{"formula": "tetragonal AgCuZnSnSe4", "sg": "I-4, no. 82", "xc": "HSE06 + SOC", "undoped conductivity σ divided by scattering time τ at 600 K [×10¹⁸ per Ω m s]": 0.0025, "undoped conductivity σ divided by scattering time τ at 900 K [×10¹⁸ per Ω m s]": 0.052}
{"formula": "orthorhombic InAlSeS2", "sg": "Cmc21, no. 36", "xc": "r2SCAN+rVV10", "gravimetric heat capacity at constant volume (298 K) [J/(g K)]": 0.392}